## (001)-oriented silicon with a chemisorbed chlorine adlayer (2×1 reconstruction), reaction AsH3(g) + Cl* → AsH2* + HCl(g) (exchange with a surface group; the two bonds swap partners) at a surface Si atom, A_cell = 2.36 nm²
r2SCAN+rVV10 results
As–Si interatomic distance for the new bond in the product structure: 2.38 Å

## clean Si₀.₅Ge₀.₅(100)-p(2×2) with buckled dimers, reaction AsH3 → AsH2* + H*, in-plane cell area 1.22 nm²
r2SCAN+rVV10 results
remark: one random arrangement of the alloy
interatomic distance across the newly formed As–Si bond in the relaxed product: 2.39 Å
interatomic distance across the newly formed H–Ge bond in the relaxed product: 1.53 Å